According to EAM (force field), the (110) face of L10 NiPd (film thickness 7.5 Å) has a surface energy of 1.6 J/m2.

According to r2SCAN+SOC, a neutral missing Lu atom in ordered LuAl$_{0.5}$Ga$_{0.5}$B$_4$ (Amm2) (24-site supercell) has a density of states within about 0.4 eV of the Fermi level of 0.140 states/eV per atom.

At the PBE+D2 level, a sheet of MoNbS$_4$ (Pmma) (1 layer thick) shows a work function of 6.0 eV.

At the HSE06@PBE level, Al$_{10}$InYN$_{12}$ (P$\bar{1}$) shows a calculated band gap of 4.9 eV.

According to rev-vdW-DF2, the (10$\bar{1}$0) face of Nb$_2$Ta$_2$BC (P$\bar{3}$m1) (film thickness 10.8 Å) has a work function of 3.6 eV.

At the PBE+D3(BJ) level, a sheet of PtVSSe$_3$ (Pm) (1 layer thick) shows a formation energy of -0.4 eV/atom.

At the PET-MAD-S 1.6 (machine-learned potential) level, a neutral missing Sb atom in LiSb (P4/mmm) (32-atom host supercell, Li-rich regime) shows a formation energy of -0.4 eV.

According to HSE06@PBE, the (110) face of tetragonal AGS (film thickness 10.0 Å) has an ionization energy of 6.8 eV.

According to SevenNet-0+D3(BJ) (machine-learned potential), ordered Sn$_{0.5}$Si$_{0.5}$O$_2$ (Pnc2) (remark: doubtful: it relaxed to a cell whose proportions differ from the given one's by over 8%) has a highest zone-centre vibration of the computed cell of 880.6 cm⁻¹ and an energy of mixing from SnO2 and SiO2 in the Pbcn structure of 109.9 meV/atom.

According to PBEsol, NiPtFeMn (P4mm) has a lattice constant a of 2.684 Å and a lattice constant c of 6.988 Å.

At the WC level, a neutral Sn-on-Te antisite in Sn$_3$Se$_2$Te (P$\bar{3}$m1) (24-site supercell) shows a calculated gap between filled and empty levels of 0.000 eV.

According to SevenNet-0 (machine-learned potential), substitutional P on the O site (site 1 of 3) in monoclinic gallia (1 of 18 replaced) has a substitution energy of 5.8 eV.

At the PBE+D3(BJ) level, trigonal Te (P3121) shows a calculated gap between filled and empty levels of 0.078 eV.

At the PBEsol level, β-trisilicon tetranitride shows a calculated band gap of 3.9 eV. Measurements on Si3N4 (amorphous) find a band gap of 5.0 eV (stoichiometric).

At the WC level, 3R-MoSSe (remark: doubtful: it includes the strain energy of another functional's geometry) shows a formation energy of -0.8 eV/atom.

According to r2SCAN+rVV10, a sheet of HfSe2 has an electron affinity of 4.9 eV.

According to PET-OMat-S+D3(BJ) (machine-learned potential), HfSn2SSe5 (Cm) has a lowest optical phonon at the zone centre (negative if imaginary) of 33.31 cm⁻¹.

According to PET-OMat-S (machine-learned potential), the (100) face of MnNbBaAs$_2$ (I$\bar{4}$m2) (film thickness 4.0 Å) has a surface energy of 1.0 J/m2.

According to HSEsol, a sheet of O1-NiO2 (P-3m1) (1 layer) has a calculated band gap of 2.8 eV.

At the PBEsol level, the (110) surface of Ru2Pt (C2/m) (10.4 Å film) shows a density of states within about 0.2 eV of the Fermi level of 1.379 states/eV per atom.

According to HSE06, a sheet of indium(II) telluride (InTe) (P6$_3$/mmc) (1 layer thick) has an ionization energy of 5.9 eV.

According to PBE+D3(BJ), a sheet of BiSbI6 (R3) (2 layers) has an electron affinity of 3.9 eV.

At the PBE level, substitutional F on the O site in Ba$_3$BAsO$_3$ (P6$_3$/mmc) (16.7% F-doped) shows a lattice constant a of 5.575 Å, a lattice constant c of 14.00 Å, a mean distance from the doped site to its nearest neighbour of 1.505 Å and a change in volume per atom of 0.800 %.

At the LDA level, a neutral In interstitial in zinc-blende InSb (F-43m) (32-atom cell, In-rich) (remark: doubtful: it includes the strain energy of another functional's geometry) shows a formation energy of 0.6 eV.